Simulation summary

| Crystal | Case | Method | Remark | Length of the new O-H bond in the product [Å] |
|---|---|---|---|---|
| amorphous SiO2 with a free OH density of 1.4 nm⁻² | etch step (*O)SiF3 + HF(g) + HF(g) → *OH + HF(g) + SiF4(g) (HF breaking the last Si-O back bond, with a second HF as the proton's relay; once the site has reacted with 2 HF), reaction site: Si, initial bonds to F: 1.56, 1.57 and 1.58 Å, to O: 1.59 Å, bond broken: 1.59 Å, cell area: 1.45 nm² | r²SCAN+rVV10 | one patch of a glass that a learned potential made; one site of one small amorphous model; the surface is metastable, as it has a lower form | 0.96 |